Calculated properties

At the HSE06 level, MgHfPd (P4/nmm) shows a density of states within about 0.2 eV of the Fermi level of 0.473 states/eV per atom. At the MS-B86bl level, tetragonal Sb2V (I4/mcm, tetragonal) shows a density of states within about 0.2 eV of the Fermi level of 0.692 states/eV per atom. According to HSE06, tetragonal TaTi2W3 (P4/mmm, tetragonal) has a density of states within about 0.2 eV of the Fermi level of 1.141 states/eV per atom. At the SOGGA11 level, tetragonal CrNi (P4/mmm, tetragonal) shows a density of states within about 0.2 eV of the Fermi level of 1.499 states/eV per atom and a mean Fermi velocity of 2.338 10⁵ m/s. According to AM05, TiRu2RhAl2 (Cmmm) (+2.4% uniaxial strain along [010], other dimensions held) has a density of states within about 0.2 eV of the Fermi level of 0.435 states/eV per atom. At the PBEsol+SOC level, tetragonal BaCoLaS4 (I4mm, tetragonal) shows a density of states within about 0.2 eV of the Fermi level of 0.477 states/eV per atom. At the r²SCAN+rVV10 level, cubic CuNi4Zr (F-43m, cubic) shows a density of states within about 0.2 eV of the Fermi level of 0.559 states/eV per atom. At the r2SCAN level, tetragonal CHfN3Ti3 (P4mm, tetragonal) shows a density of states within about 0.2 eV of the Fermi level of 0.343 states/eV per atom.